First-principles data

We ran HSE06 on Lu substituting for Ta in alpha-Ta2C in P-3m1 (1 in 18) and found that its substitutional energy is 1.6 eV.
When a substitutional Ni impurity at the Co site in tetragonal Mn6CoPt in P4/mmm (site fraction 1/4) is calculated with PET-OMat-S (machine-learned potential), the substitutional energy is 0.2 eV.
We ran PBEsol on F substituting for O (next to 2 Nb) in KNbO3 in P4mm (1 in 24) (remark: doubtful) and found that its substitutional energy is -1.0 eV.
We ran r2SCAN on a substitutional As impurity at the P site in orthorhombic CoPSe (cobalt phosphoselenide) in Pca21 (site fraction 1/8) and found that its substitutional energy is 0.4 eV.